DFT results

NiB in Cmcm, at 300 K by r²SCAN → upper cut-off frequency enclosing 50% of the integrated spectral thermal conductivity κ(ω) 123 cm⁻¹, upper cut-off frequency enclosing 90% of the integrated spectral thermal conductivity κ(ω) 208 cm⁻¹
defect chalcopyrite HgGa2S4, at 600 K by r²SCAN → upper cut-off frequency enclosing 50% of the integrated spectral thermal conductivity κ(ω) 26 cm⁻¹, upper cut-off frequency enclosing 90% of the integrated spectral thermal conductivity κ(ω) 98 cm⁻¹
α-Bi(SeO3)Cl, at 300 K by r²SCAN → upper cut-off frequency enclosing 50% of the integrated spectral thermal conductivity κ(ω) 28 cm⁻¹, upper cut-off frequency enclosing 90% of the integrated spectral thermal conductivity κ(ω) 109 cm⁻¹
Ba3CaMo2O9 in C2, at 600 K by r2SCAN+U → upper cut-off frequency enclosing 50% of the integrated spectral thermal conductivity κ(ω) 59 cm⁻¹, upper cut-off frequency enclosing 90% of the integrated spectral thermal conductivity κ(ω) 297 cm⁻¹
ErPdSb in F-43m, at 300 K by r²SCAN → upper cut-off frequency enclosing 50% of the integrated spectral thermal conductivity κ(ω) 59 cm⁻¹, upper cut-off frequency enclosing 90% of the integrated spectral thermal conductivity κ(ω) 119 cm⁻¹
Rb2Ti(IO3)6 in R-3, at 300 K by r²SCAN → upper cut-off frequency enclosing 50% of the integrated spectral thermal conductivity κ(ω) 35 cm⁻¹, upper cut-off frequency enclosing 90% of the integrated spectral thermal conductivity κ(ω) 206 cm⁻¹
Gd2CuO4 in Cmce, at 600 K by r²SCAN → upper cut-off frequency enclosing 50% of the integrated spectral thermal conductivity κ(ω) 71 cm⁻¹, upper cut-off frequency enclosing 90% of the integrated spectral thermal conductivity κ(ω) 425 cm⁻¹
BaY2PtO5 in P4/mbm, at 300 K by r²SCAN → upper cut-off frequency enclosing 50% of the integrated spectral thermal conductivity κ(ω) 72 cm⁻¹, upper cut-off frequency enclosing 90% of the integrated spectral thermal conductivity κ(ω) 321 cm⁻¹
Ba2ZnGeO in P21/m, at 300 K by r2SCAN+rVV10 → upper cut-off frequency enclosing 50% of the integrated spectral thermal conductivity κ(ω) 35 cm⁻¹, upper cut-off frequency enclosing 90% of the integrated spectral thermal conductivity κ(ω) 90 cm⁻¹
Hf2ZrN4 in Cmcm, at 600 K by r²SCAN → upper cut-off frequency enclosing 50% of the integrated spectral thermal conductivity κ(ω) 104 cm⁻¹, upper cut-off frequency enclosing 90% of the integrated spectral thermal conductivity κ(ω) 258 cm⁻¹
tetragonal Nb4N3, at 600 K by r²SCAN → upper cut-off frequency enclosing 50% of the integrated spectral thermal conductivity κ(ω) 147 cm⁻¹, upper cut-off frequency enclosing 90% of the integrated spectral thermal conductivity κ(ω) 511 cm⁻¹
B2SeS2 in I41md, at 600 K by r²SCAN → upper cut-off frequency enclosing 50% of the integrated spectral thermal conductivity κ(ω) 63 cm⁻¹, upper cut-off frequency enclosing 90% of the integrated spectral thermal conductivity κ(ω) 263 cm⁻¹
Ti5Al2C3 in R-3m, at 600 K by r²SCAN → upper cut-off frequency enclosing 50% of the integrated spectral thermal conductivity κ(ω) 175 cm⁻¹, upper cut-off frequency enclosing 90% of the integrated spectral thermal conductivity κ(ω) 269 cm⁻¹
Mn2InTaO6 in R3, at 600 K by r2SCAN+U → upper cut-off frequency enclosing 50% of the integrated spectral thermal conductivity κ(ω) 55 cm⁻¹, upper cut-off frequency enclosing 90% of the integrated spectral thermal conductivity κ(ω) 156 cm⁻¹
Ge(PO4)F in Pnma, at 600 K by r²SCAN → upper cut-off frequency enclosing 50% of the integrated spectral thermal conductivity κ(ω) 87 cm⁻¹, upper cut-off frequency enclosing 90% of the integrated spectral thermal conductivity κ(ω) 321 cm⁻¹
PtGe2 in Pnnm, at 600 K by r²SCAN → upper cut-off frequency enclosing 50% of the integrated spectral thermal conductivity κ(ω) 51 cm⁻¹, upper cut-off frequency enclosing 90% of the integrated spectral thermal conductivity κ(ω) 111 cm⁻¹
BaCuP in P-6m2, at 300 K by r²SCAN → upper cut-off frequency enclosing 50% of the integrated spectral thermal conductivity κ(ω) 53 cm⁻¹, upper cut-off frequency enclosing 90% of the integrated spectral thermal conductivity κ(ω) 107 cm⁻¹
BaLaAgO3 in P21/m, at 300 K by r²SCAN → upper cut-off frequency enclosing 50% of the integrated spectral thermal conductivity κ(ω) 44 cm⁻¹, upper cut-off frequency enclosing 90% of the integrated spectral thermal conductivity κ(ω) 146 cm⁻¹
La2AgP2O in C2/m, at 300 K by r²SCAN → upper cut-off frequency enclosing 50% of the integrated spectral thermal conductivity κ(ω) 42 cm⁻¹, upper cut-off frequency enclosing 90% of the integrated spectral thermal conductivity κ(ω) 134 cm⁻¹
SrRuTeO6 in P312, at 300 K by r²SCAN → upper cut-off frequency enclosing 50% of the integrated spectral thermal conductivity κ(ω) 67 cm⁻¹, upper cut-off frequency enclosing 90% of the integrated spectral thermal conductivity κ(ω) 163 cm⁻¹
double perovskite Sr2CaWO6 in P21/c, at 300 K by r²SCAN → upper cut-off frequency enclosing 50% of the integrated spectral thermal conductivity κ(ω) 56 cm⁻¹, upper cut-off frequency enclosing 90% of the integrated spectral thermal conductivity κ(ω) 150 cm⁻¹
Mg6Se5S in C2/m, at 300 K by r²SCAN → upper cut-off frequency enclosing 50% of the integrated spectral thermal conductivity κ(ω) 54 cm⁻¹, upper cut-off frequency enclosing 90% of the integrated spectral thermal conductivity κ(ω) 132 cm⁻¹
NaNbSeS in P63mc, at 600 K by r²SCAN → upper cut-off frequency enclosing 50% of the integrated spectral thermal conductivity κ(ω) 92 cm⁻¹, upper cut-off frequency enclosing 90% of the integrated spectral thermal conductivity κ(ω) 145 cm⁻¹
BaZnTiSe4 in P4/nbm, at 300 K by r2SCAN+rVV10 → upper cut-off frequency enclosing 50% of the integrated spectral thermal conductivity κ(ω) 33 cm⁻¹, upper cut-off frequency enclosing 90% of the integrated spectral thermal conductivity κ(ω) 95 cm⁻¹
Be2Sn2AsP3 in C2, at 600 K by r²SCAN → upper cut-off frequency enclosing 50% of the integrated spectral thermal conductivity κ(ω) 55 cm⁻¹, upper cut-off frequency enclosing 90% of the integrated spectral thermal conductivity κ(ω) 98 cm⁻¹
orthorhombic LaScO3, at 600 K by r²SCAN → upper cut-off frequency enclosing 50% of the integrated spectral thermal conductivity κ(ω) 54 cm⁻¹, upper cut-off frequency enclosing 90% of the integrated spectral thermal conductivity κ(ω) 258 cm⁻¹
CuRhSiS4 in Imma, at 300 K by r²SCAN → upper cut-off frequency enclosing 50% of the integrated spectral thermal conductivity κ(ω) 58 cm⁻¹, upper cut-off frequency enclosing 90% of the integrated spectral thermal conductivity κ(ω) 168 cm⁻¹
KSbO3 in Fd-3m, at 600 K by r²SCAN → upper cut-off frequency enclosing 50% of the integrated spectral thermal conductivity κ(ω) 104 cm⁻¹, upper cut-off frequency enclosing 90% of the integrated spectral thermal conductivity κ(ω) 559 cm⁻¹
SnP2Se6 in R3, at 600 K by r2SCAN+rVV10 → upper cut-off frequency enclosing 50% of the integrated spectral thermal conductivity κ(ω) 32 cm⁻¹, upper cut-off frequency enclosing 90% of the integrated spectral thermal conductivity κ(ω) 79 cm⁻¹
Y2Cu(SO4)2(TeO3)2 in P-1, at 300 K by r²SCAN → upper cut-off frequency enclosing 50% of the integrated spectral thermal conductivity κ(ω) 51 cm⁻¹, upper cut-off frequency enclosing 90% of the integrated spectral thermal conductivity κ(ω) 215 cm⁻¹
InCl3 in C2/m, at 600 K by r2SCAN+rVV10 → upper cut-off frequency enclosing 50% of the integrated spectral thermal conductivity κ(ω) 36 cm⁻¹, upper cut-off frequency enclosing 90% of the integrated spectral thermal conductivity κ(ω) 109 cm⁻¹
BaSi4O9 in P321, at 600 K by r²SCAN → upper cut-off frequency enclosing 50% of the integrated spectral thermal conductivity κ(ω) 96 cm⁻¹, upper cut-off frequency enclosing 90% of the integrated spectral thermal conductivity κ(ω) 447 cm⁻¹